Calculated properties

According to GGA-PBEsol, a neutral Pt-on-Pd antisite in PtPdGe2 [P21] (32-atom cell, from the pure elements) has a formation energy of 0.11 eV. At the HSE06@PBE level, an ultrathin sheet of Bi$_{2}$Sb$_{2}$TeSe$_{5}$ shows an E$_{vac}$ − E$_{CBM}$ of 4.72 eV. According to DFT-LDA, the (110) surface of rutile MgF2 [P42/mnm] (13.1 Å film) (remark: doubtful: it includes the strain energy of another functional's geometry) has an E$_{surf}$ of 0.89 J m-2. According to GGA-PBEsol, GaAlS$_{3}$ [No. 8] has a formation energy of -0.84 eV per atom.